Calculated properties

At the r2SCAN+rVV10 level, an isolated slab with 8 metal-atom layers built from bulk ferroelectric Pca21 ZrO2 in the (110) orientation (polar axis c, with 3 NH3 taken up on each face per 37 Å² cell) (remark: not checked against measurements) shows an effective coordination number in cation layer 1 from the surface, averaged over both faces of 6.3, an effective coordination number in cation layer 2 from the surface, averaged over both faces of 6.6, an effective coordination number in cation layer 3 from the surface, averaged over both faces of 6.8 and an effective coordination number in cation layer 4 from the surface, averaged over both faces of 6.7.

At the r2SCAN+rVV10 level, an unsupported 8-cation-layer HfO2 (-111) slab cleaved from the monoclinic P21/c phase (in-plane lattice relaxed, with areas as cut, bare) (remark: not checked against measurements) shows an effective coordination number in cation layer 1 from the surface, averaged over both faces of 5.9, an effective coordination number in cation layer 2 from the surface, averaged over both faces of 6.8, an effective coordination number in cation layer 3 from the surface, averaged over both faces of 6.8 and an effective coordination number in cation layer 4 from the surface, averaged over both faces of 6.8.

According to r2SCAN+rVV10, an unsupported 7-cation-layer Hf0.5Zr0.5O2 (011) slab cleaved from the monoclinic P21/c phase (Hf and Zr in alternate planes, bare) (remark: not checked against measurements) has an effective coordination number in cation layer 1, counted from the surface with the higher vacuum level of 4.6, an effective coordination number in cation layer 2, counted from the surface with the higher vacuum level of 6.2, an effective coordination number in cation layer 3, counted from the surface with the higher vacuum level of 6.8, an effective coordination number in cation layer 4, counted from the surface with the higher vacuum level of 6.7, an effective coordination number in cation layer 5, counted from the surface with the higher vacuum level of 6.8 and an effective coordination number in cation layer 6, counted from the surface with the higher vacuum level of 6.5.

According to r2SCAN+rVV10, the 4-cation-layer unsupported (101) slab of anatase TiO2 (space group I41/amd) (2×1 cell, with 4 HF taken up on each face per 39 Å² cell) (remark: not checked against measurements; some molecules are loosely bound and turn easily; sensitive to the arrangement of H) has an effective coordination number in cation layer 1, counted from the surface with the higher vacuum level of 5.8, an effective coordination number in cation layer 2, counted from the surface with the higher vacuum level of 5.9, an effective coordination number in cation layer 3, counted from the surface with the higher vacuum level of 6.0 and an effective coordination number in cation layer 4, counted from the surface with the higher vacuum level of 5.8.